| formula | space group | case | theory | remark | result |
|---|---|---|---|---|---|
| CaSrSeTe | R3m | - | HSE06 | - | theoretical Eg^dir 3.297 eV |
| TaAs | Immm | - | MN15-L | - | electronic density of states near the Fermi level (within about 0.2 eV) 0.514 states/eV per atom; Fermi-surface average of vF 5.015 10⁵ m/s |
| GaIn₂Ir₃Fe₃Ti₃ | Imm2 | - | r2SCAN | - | In–neighbour distance averaged over the 8 closest atoms 2.675 Å |
| ZnNiLaGe | R3m | - | PBEsol | - | θD from elastic constants 268.8 K |
| Sn₂Hg₂MgSe₅ | R3m | - | optB86b-vdW | - | electronic density of states near the Fermi level (within about 0.2 eV) 0.206 states/eV per atom |
| gallium antimonide | C2/m | - | PBEsol | - | volume 28.8 Å^3/atom |
| SnRhCo₂Y₂ | C2/m | - | PBEsol | - | theoretical energy band gap 0.00 eV |
| Pt2Ga2Al | P-3m1 | - | RPA@r2SCAN | - | formation energy from the elements -0.77 eV/atom |
| EuMg₂As₂ | P3̄m1 | (0001) biaxial strain, ε = -1.5% | CHGNet 0.3.0 (machine-learned potential) | - | volume 24.4 Å^3/atom |
| SnHfO₄ | P4̄2₁m | - | PET-OMAD-S (machine-learned potential) | - | volume 12.3 Å^3/atom |
| ordered Si₀.₇₅Ge₀.₂₅O₂ | Pmmm | - | r2SCAN+D3(BJ) | without LO-TO splitting | highest-frequency Γ mode without LO–TO splitting 955 cm⁻¹ |
| Pt₃Au₂La | Cmmm | - | PBEsol | - | formation energy from the elements -0.61 eV/atom |